Q: What does ωB97M(2) with measured sublimation enthalpies give for deposition of solid Mo from gaseous MoO2I2 and CH3CH(CH3)OH by MoO2I2 + 3 CH3CH(CH3)OH → Mo + 3 CH3C(CH3)O + 2 H2O + 2 HI, with all other species gaseous (remark: the same calculation in ωB97M-V missed its lab check)?
A: The reaction enthalpy ΔH at T = 298 K is 1.82 eV.